Calculated properties

silver tin telluride (AgSnTe2) (R-3m) / r2SCAN+rVV10 / energy of formation -0.21 eV per atom
intermetallic TaWCo6 (P-6m2) / DFT (r2SCAN) / states at the Fermi level 0.53 per eV per atom
rubidium potassium cadmium oxide (RbKCd3O4) (Cm) / r2SCAN+SOC / valence spin splitting 1 meV / conduction spin splitting 0.00 meV
YMg6Ag6 (Immm) / DFT (r2SCAN) / states at the Fermi level 0.44 per eV per atom
intermetallic Zr5Ni2Rh (I4/mcm) / DFT (r2SCAN) / volume 18.6 Å³ per atom
intermetallic MnNi8Al2 (C2/m) / DFT (r2SCAN) / plasma frequency 4.46 eV / rms Fermi velocity 3.68 ×10⁵ m/s / resistivity times mean free path 11.6 ×10⁻¹⁶ Ω m² / lowest plasma frequency 4.24 eV / highest plasma frequency 4.71 eV / resistivity times mean free path along best axis 10.1 ×10⁻¹⁶ Ω m²
Magnéli phase Ti7O13 / r2SCAN+U shifted to the HSE06 gap / calculated onset above band gap 0.19 eV / onset of direct absorption at 10 per μm 1.64 eV / direct absorption at 589 nm 14 per μm / efficiency of an ideal solar cell 0.5 μm thick by direct absorption 26.6 %
strontium lanthanum manganese oxide (Sr3LaMn4O10) (Pm) / r2SCAN+U / nearest neighbours (Mn–O) 1.88 Å / nearest neighbours (La–O) 2.48 Å / nearest neighbours (Sr–O) 2.56 Å
barium strontium silver antimonide (BaSrAg2Sb2) (P-3m1) / r2SCAN+rVV10 / gap slope with pressure -24.0 meV/GPa / calculated gap slope with log volume 1.07 eV / hydrostatic bulk modulus 44.5 GPa
La3SbI3 (I4_132) / r2SCAN+rVV10 / shear modulus 14.9 GPa / Young's modulus 38.9 GPa / Poisson ratio 0.30 / density 5.76 g/cm³ / hydrostatic bulk modulus 32.4 GPa / universal anisotropy index 3.8
lanthanum platinum iodide (La4Pt2I3) (P-3m1) / r2SCAN+rVV10 / interband ε2 (0.5 eV) 25 / interband ε2 (0.75 eV) 24 / interband ε2 (1 eV) 8.0 / interband ε2 (1.25 eV) 8.2 / interband ε2 (1.5 eV) 7.5 / interband ε2 (2 eV) 5.1
WMoF6 (R-3) / r2SCAN+U / field gradient Vzz (F) 11.7 ×10²¹ V/m² / field gradient's asymmetry (F) 0.28
Mg7Bi5 (C2/m) / r2SCAN+rVV10 / unscreened plasma energy of free electrons 3.27 eV / least unscreened plasma energy over polarisations 0.77 eV / lowest plasmon 13.23 eV / sunlight absorbed by an opaque piece 55 % / daylight through a 10 nm film 28 % / width of hyperbolic range 0.99 eV
cesium zinc palladium fluoride (Cs2ZnPdF6) (Fm-3m) / hybrid DFT (HSE06) / calculated band gap 3.29 eV
Tl2AsHSe4 (P1) / r2SCAN+rVV10 / quadrupole coupling size (H) 0.102 MHz / highest NQR line (H) 0.079 MHz
intermetallic Zr3Tc2Al (P4/mmm) / DFT (r2SCAN) / unscreened plasma energy of free electrons 4.25 eV / least unscreened plasma energy over polarisations 3.13 eV / lowest plasmon 14.61 eV / sunlight absorbed by an opaque piece 45 % / daylight through a 10 nm film 14 % / width of hyperbolic range 0.00 eV
LaAg2GeSi (I4mm) / DFT (r2SCAN) / colour CIELAB (L*) 74 / colour CIELAB (a*) -2 / colour CIELAB (b*) -2 / colour CIELAB (C*) 3
BaAu3Sn (P4/nmm) / DFT (r2SCAN) / field gradient Vzz (Ba) 1.06 ×10²¹ V/m² / field gradient's asymmetry (Ba) 0.00 / quadrupole coupling size (Ba) 6.03 MHz / highest NQR line (Ba) 3.02 MHz / field gradient Vzz (Sn) 5.19 ×10²¹ V/m² / field gradient's asymmetry (Sn) 0.00
BaSb2Te4 (Cmcm) / r2SCAN+rVV10 / bulk over shear modulus 2.51 / longitudinal sound speed 3.25 km/s / transverse sound speed 1.66 km/s / mean sound speed 1.86 km/s / Debye temperature 168 K / minimum lattice thermal conductivity 0.34 W/(m K)
magnesium palladium arsenide (Mg2Pd3As2) (C2/m) / DFT (r2SCAN) / states at the Fermi level per eV per atom of its element (Pd 4d) 0.25 / states at the Fermi level per eV per atom of its element (As 4s) 0.040 / states at the Fermi level per eV per atom of its element (As 4p) 0.55
intermetallic ZrIr4Zn2Sn (P4/mmm) / DFT (r2SCAN) / permittivity at 633 nm (ε1) 4.3 / permittivity at 633 nm (ε2) 21
intermetallic CuAgZn6 (Pmm2) / DFT (r2SCAN) / permittivity at 633 nm (ε1) 1.7 / permittivity at 633 nm (ε2) 25
iron tantalum telluride (FeTaTe3) (P2_1/m) / r2SCAN+rVV10 / largest spin moment within a sphere 2.78 μB
intermetallic Ba4AgAu3 (Pmm2) / DFT (r2SCAN) / shear modulus 12.6 GPa / Young's modulus 33.1 GPa / Poisson ratio 0.32 / density 7.56 g/cm³ / hydrostatic bulk modulus 30.2 GPa / universal anisotropy index 0.42
CsTe2O6 (R-3m) / DFT (r2SCAN) / mean electron mass 0.28 electron masses
Mg3VO4 (P2/c) / r2SCAN+U / hole mass (normal to the ab plane) 12 m_e / hole mass (along a) 21 m_e / hole mass (along b) 25 m_e
CsNd(SeO3)2 (C2/c) / DFT (r2SCAN) (remark: 4f levels left out) / energy above hull 0.0 meV/atom / density 4.90 g/cm³
cesium cadmium manganese chloride (Cs2CdMnCl6) (Fm-3m) / r2SCAN+U+rVV10 / highest NQR line (Mn) 0.048 MHz / field gradient Vzz (Cl) 11.5 ×10²¹ V/m² / field gradient's asymmetry (Cl) 0.00 / quadrupole coupling size (Cl) 22.7 MHz / highest NQR line (Cl) 11.3 MHz
barium calcium boride (Ba2CaB18) (P4/mmm) / DFT (r2SCAN) / bulk modulus 152 GPa
Tl3Th2PuTe6 (C2/m) / r2SCAN+rVV10 / field gradient Vzz (Th) -2.85 ×10²¹ V/m² / field gradient's asymmetry (Th) 0.14 / quadrupole coupling size (Th) 214 MHz / highest NQR line (Th) 64.1 MHz
potassium neptunium sulfide (K2NpS3) (C2/m) / hybrid DFT (HSE06) / calculated least direct gap 2.63 eV
YRu4Si2 (P42/mnm) / DFT (r2SCAN) / absorption of a small sphere in water (400 to 700 nm) 11 μm²/μm³ / absorption of a small sphere in water (700 to 1350 nm) 3.7 μm²/μm³